Simulation summary

ordered CoCuIn1.5Al1.5 (Pm) by DFT (PBE) => average distance from Cu to its 9 nearest neighbors 2.666 Å